Calculated properties

## β-tin Si in I41/amd, (110) surface, 16.9 Å film
SCC-DFTB (tight binding) results
E_surf: 1.1 J/m²
lab value: Si (Fd-3m): surface energy = 1.81 J/m² (single crystal, (110) face, double cantilever beam)

## ordered MnSi₀.₅Ge₀.₅ in P2₁, (001) surface, film thickness 4.6 Å
PBE results
E_surf: 1.4 J/m²

## Al₃InP₂Sb₂ in Cm, (010) surface, film thickness 6.3 Å
PBEsol results
remark: doubtful: it includes the strain energy of another functional's geometry
E_surf: 0.7 J/m²

## In2PBr in Pmn21, (100) surface, 4.1 Å film
RPBE results
remark: doubtful: it includes the strain energy of another functional's geometry
E_surf: -0.1 J/m²